{"compound": "Ag4 Sc5 Zn1", "space_group": "P4/mmm", "method": "r2SCAN+D3(BJ)-ATM", "D(E) averaged from about 0.2 eV below to about 0.2 eV above E_F [states/eV per atom]": 0.704}
{"compound": "(10-10) Be2 Ru1 surface", "space_group": "P6_3/mmc", "system": "3.7-Å-thick slab", "method": "r²SCAN", "work function Φ [eV]": 4.6}